DFT results

crystal; system; method; remark; result
amorphous In-Ga oxide (In:Ga = 1:2); "Ga atom (bonded to 5 O; 3.83 Å from the defect) at an O vacancy (charge 0; the missing O was bonded to 1 In and 3 Ga; nearest metals Ga at 1.6 Å, Ga at 1.7 Å, Ga at 2.3 Å, In at 2.7 Å and Ga at 3.2 Å)"; r²SCAN; "such values missed their lab check; a learned potential made the glass"; "gallium-71 quadrupolar coupling C_Q -19.7 MHz; asymmetry parameter η of the electric field gradient tensor 0.49"
amorphous oxide of In and Ga in the atomic ratio 1:5; "Ga atom (bonded to 4 O; to 5 O without the defect; 2.15 Å from the defect) at an O vacancy holding one H (charge +1; as H on metal; the missing O was bonded to 3 Ga; nearest metals Ga at 1.8 Å, Ga at 2.0 Å, Ga at 2.1 Å, Ga at 3.1 Å and Ga at 3.6 Å)"; LAK on r2SCAN geometries; "such values missed their lab check; a learned potential made the glass"; gallium-71 quadrupolar coupling C_Q -20.4 MHz
amorphous oxide of Ga and Zn in the atomic ratio 2:1; "Ga atom (bonded to 5 O; to 4 O without the defect; 2.98 Å from the defect) at interstitial H (charge -1; as a hydroxyl; nearest metals Ga at 2.4 Å, Ga at 2.4 Å, Ga at 2.6 Å, Ga at 2.9 Å and Ga at 3.0 Å)"; r²SCAN; "such values missed their lab check; a learned potential made the glass; metals trap two of the electrons; includes a lasting rearrangement of the glass"; "gallium-71 quadrupolar coupling C_Q -20.0 MHz; asymmetry parameter η of the electric field gradient tensor 0.26"
amorphous oxide of Ga and Zn in the atomic ratio 5:1; "Ga atom (bonded to 4 O; to 5 O without the defect; 3.89 Å from the defect) at an O vacancy (charge +2; the missing O was bonded to 2 Ga and 1 Zn; nearest metals Ga at 2.1 Å, Ga at 2.5 Å, Zn at 2.6 Å, Ga at 2.9 Å and Ga at 3.3 Å)"; LAK on r2SCAN geometries; "such values missed their lab check; a learned potential made the glass; includes a lasting rearrangement of the glass"; gallium-71 quadrupolar coupling C_Q -19.6 MHz
amorphous In-Ga-Zn-O (In:Ga:Zn = 1:4:1); "Ga atom (neighbours O at 1.89, 1.93, 2.02 and 2.06 Å; H at 1.60 Å; nearest metal In at 3.05 Å; 1.6 Å from the defect) at an O vacancy holding one H (charge +1; as H on metal; the missing O was bonded to 2 Ga; nearest metals Ga at 1.8 Å, Ga at 2.4 Å, Zn at 2.7 Å, Ga at 2.9 Å and Zn at 3.0 Å)"; r²SCAN; "such values missed their lab check; a learned potential made the glass"; "gallium-71 quadrupolar coupling C_Q -19.2 MHz; asymmetry parameter η of the electric field gradient tensor 0.36"
amorphous oxide of Ga and Zn in the atomic ratio 1:2; "Ga atom (bonded to 4 O; 3.98 Å from the defect) at an O vacancy (charge +2; the missing O was bonded to 1 Ga and 2 Zn; nearest metals Zn at 1.7 Å, Ga at 2.6 Å, Zn at 3.1 Å, Zn at 3.2 Å and Ga at 3.3 Å)"; r²SCAN; "such values missed their lab check; a learned potential made the glass"; "gallium-71 quadrupolar coupling C_Q 13.5 MHz; asymmetry parameter η of the electric field gradient tensor 0.81"
amorphous Ga-Zn oxide (Ga:Zn = 1:1); "Ga atom (with a share of the trapped electrons; neighbours O at 1.85, 1.87 and 1.89 Å; nearest metal Ga at 2.46 Å; 1.64 Å from the defect) at an O vacancy with one H 2.2 Å away (charge -1; as H on metal; the missing O was bonded to 2 Ga and 2 Zn; the metals nearest to the vacant site are Ga at 1.4 Å, Ga at 1.6 Å, Zn at 2.1 Å, Zn at 2.6 Å and Zn at 2.7 Å)"; HSE06 on r2SCAN geometries; "such values missed their lab check; a learned potential made the glass; metals trap two of the electrons; the sign means little, as η is near 1"; "gallium-71 quadrupolar coupling C_Q 20.7 MHz; asymmetry parameter η of the electric field gradient tensor 0.91"
Ga2O3 with an amorphous structure; "Ga atom (with a share of the trapped electrons; neighbours O at 1.87, 1.91 and 1.91 Å; nearest metal Ga at 2.49 Å; 1.65 Å from the defect) at an O vacancy holding one H (charge -1; as H on metal; the missing O was bonded to 3 Ga; nearest metals Ga at 1.4 Å, Ga at 1.7 Å, Ga at 2.1 Å, Ga at 3.1 Å and Ga at 3.5 Å)"; HSE06 on r2SCAN geometries; "such values missed their lab check; a learned potential made the glass; metals trap two of the electrons"; "gallium-71 quadrupolar coupling C_Q -11.8 MHz; asymmetry parameter η of the electric field gradient tensor 0.32"
amorphous In-Ga-Zn-O (In:Ga:Zn = 2:3:1); "Ga atom (bonded to 4 O and 1 H; to 4 O without the defect; 2.04 Å from the defect) at interstitial H (charge -1; as H on metal; nearest metals Zn at 1.7 Å, Ga at 2.0 Å, In at 2.2 Å, In at 2.3 Å and Zn at 2.9 Å)"; LAK on r2SCAN geometries; "such values missed their lab check; a learned potential made the glass; usually not the lowest form at this charge"; gallium-71 quadrupolar coupling C_Q 14.0 MHz